Computed values

| crystal | symmetry | method | remark | energy of mixing ΔE_mix (reference states: CsPbI₃ and CsPbBr₃, both in space group Cmcm) [meV/atom] |
|---|---|---|---|---|
| Cs₂Pb₂IBr₅ | Cm | DFT-HSE06 | doubtful: it includes the strain energy of another functional's geometry | -1.086 |